DFT results

Within BLYP, Ag₂Cu₂TiS₄ (space group #121) is found to have a cell volume per atom of 22.3 Å³ per atom.
Within HSE06 hybrid DFT, MgNi₂P₂ (space group #69) is found to have a cell volume per atom of 13.1 Å³ per atom.
Within GGA-PBEsol, Ca2CuN2 (space group C2/m) is found to have a cell volume per atom of 15.2 Å³ per atom.
Within DFT-LDA, GaAl₆P₆As (space group #160) is found to have a cell volume per atom of 20.3 Å³ per atom.
SiGe3 (space group Cmcm) was studied in GGA-PBEsol, where its cell volume per atom equals 22.0 Å³ per atom.
Within r2SCAN meta-GGA, MgScIrPb (space group #216) is found to have a cell volume per atom of 18.5 Å³ per atom.
Within PET-OMAD-S (machine-learned potential), InGa₃P₃As (space group #160) is found to have a cell volume per atom of 22.1 Å³ per atom.
Within MACE-MPA-0 (machine-learned potential), Ba₂PdCu (space group #160) is found to have a cell volume per atom of 38.8 Å³ per atom.